We ran DFT-PBEsol on a sheet of Hf2Zr2Te3Se3S2 (remark: doubtful: it includes the strain energy of another functional's geometry) and found that its energy of mixing from Hf2Zr2Se3S5 and Hf2Zr2Te5Se3 as such sheets is 0.698 meV/atom.